{"compound": "orthorhombic TiMoP₂", "space_group": "Imm2, no. 44", "method": "DFT (r2SCAN)", "states at the Fermi level [per eV per atom]": 0.12}
{"compound": "orthorhombic Ni₅B₁₆", "space_group": "Pmma, no. 51", "method": "DFT (r2SCAN)", "electrons per atom (filled shells, Ni 3d)": 8.7, "band centre from the Fermi level (filled shells, Ni 3d) [eV]": -3.15, "electrons per atom (filled shells, B 2p)": 2.5, "band centre from the Fermi level (filled shells, B 2p) [eV]": -6.19}
{"compound": "Sr2Sn2Bi", "space_group": "P4/mbm", "method": "hybrid DFT (HSE06)", "calculated band gap with spin-orbit coupling [eV]": 0.00}
{"compound": "monoclinic KMnCrSe₃", "space_group": "P2₁/m, no. 11", "method": "DFT (r2SCAN)", "electrons per atom (filled shells, K 3p)": 6.0, "band centre from the valence band top (filled shells, K 3p) [eV]": -14.22, "electrons per atom (filled shells, Mn 3d)": 5.4, "band centre from the valence band top (filled shells, Mn 3d) [eV]": -2.97, "electrons per atom (filled shells, Cr 3d)": 4.7, "band centre from the valence band top (filled shells, Cr 3d) [eV]": -2.14}